Compound & Case & Theory & Remark & Energy relative to AbBcBbA BaAcAaB stacking [meV per unit cell] & d_int (distance between the layers' facing atomic planes) [Å] & Electrostatic potential difference (vacuum above minus vacuum below) [mV] & Frequency of the shearing vibration between rigid layers [cm^-1] & ω_LBM (rigid layers) [cm^-1] \\
\hline
antiparallel bilayer of WSi2N4 on MoSi2N4 in AbBcBbA CbBaBbC stacking & stacking written from the bottom layer up, anion sites capitalized, lattice mismatch fully accommodated by strain & LDA & not checked against measurements & 39.57 & 3.180 & 1.1 & 6.2 & 21.8 \\